DFT results

Rh(CH2CHCH2)3 + CH3CH2OH → Rh(CH2CHCH2)2(CH3CH2O) + CH3CHCH2 protolysis transition state in the gas phase, on the S = 0 spin surface by ωB97X-D3(BJ) => Rh-C distance (breaking bond) 2.30 Å, Rh-C Mayer bond order (breaking bond) 0.71, H-O distance (breaking bond) 1.27 Å, H-O Mayer bond order (breaking bond) 0.36, Rh-O distance (forming bond) 2.12 Å, Rh-O Mayer bond order (forming bond) 0.40
transition state of the gas-phase protolysis Rh(C2H4)2Cp + HBr → Rh(C2H4)2Br + CpH, on the S = 0 spin surface by ωB97X-D3(BJ) => Rh-C distance (breaking bond) 2.21 Å, Rh-C Mayer bond order (breaking bond) 1.85, H-Br distance (breaking bond) 2.03 Å, H-Br Mayer bond order (breaking bond) 0.34, Rh-Br distance (forming bond) 3.61 Å, Rh-Br Mayer bond order (forming bond) 0.14